Simulation summary

dissociative electron attachment to gas-phase GaH3(py) yielding GaH3⁻ and pyridine, py: pyridine | r²SCAN-D4//ωB97X-D3(BJ) (remark: not checked against measurements) | 0 K thermochemical threshold energy 0.56 eV
the gas-phase dissociation PHCl → PH + Cl | PBE0-D3(BJ)//ωB97X-D3(BJ) (remark: not checked against measurements) | 0 K bond dissociation energy 3.38 eV